crystal; space group; functional; result
PdPt3Se4; P42/m; r2SCAN meta-GGA; mean atomic volume 19.8 Å^3/atom
Fe3 Ir3 Rh2; P4/mmm, tetragonal; r2SCAN meta-GGA; K0 257 GPa
Ag1 Sc1 Te4 V2; R3m, rhombohedral; r2SCAN meta-GGA; "largest local moment 2.59 μB; magnetization 0.00 T; energy of the lowest non-ferromagnetic order relative to the ferromagnetic state -79 meV per magnetic atom"
Co2 Fe5; R-3m, rhombohedral; r2SCAN meta-GGA; "rigidity modulus 109 GPa; E-modulus 276 GPa"